Crystal & Case & Theory & Remark & Result \\
\hline
Cu interstitial defect in hydrogenated amorphous silicon nitride with excess Si (SiN:H, 13 at.% H) & charge state q = 0, lowest-energy site per supercell, averaged over supercells & DD-PBE0 on r²SCAN geometries & not checked against measurements; the glass is a bond-switching model; the guest binds to a flaw of the glass in some cells & solution energy with a gas-phase Cu atom as reference -1.27 eV \\
pristine surface of amorphous InGaZnO4 & surface Zn atom (bonded to 3 O, and to 2 F of the adsorbate; 3.1 Å below the adsorbate-free surface's top heavy atom) beside reacted F2 (split into F (on Ga and Zn) and F (on Zn)), coverage = 0.86/nm2 & r²SCAN ΔSCF on r²SCAN+rVV10 geometries & its lab check passed, but had no case like this; one small patch, and a learned potential made the glass; other products may be lower & Zn 2p3/2 core-level shift with respect to the substrate line 0.46 eV; Zn 2p3/2 XPS shift due to initial-state effects, measured from the substrate's own peak -0.09 eV; Zn 2p3/2 core-level shift from the substrate line (final-state part only) 0.55 eV \\